Simulation summary

step in which adsorbed CH3CHC(O)CHC and adsorbed O react to give adsorbed CH2CHC(O)CHC and adsorbed OH on Ru(0001); rev-vdW-DF2 (remark: not checked against measurements); reaction energy with each species adsorbed separately: 0.30 eV
bimolecular surface reaction of MoO2F2 and AlH2 adsorbates to AlH2F and MoO2F adsorbates on the (110) face of molybdenum; RPBE//rev-vdW-DF2 (remark: this method puts whole depositions too far uphill); reaction energy with each species adsorbed separately: -1.13 eV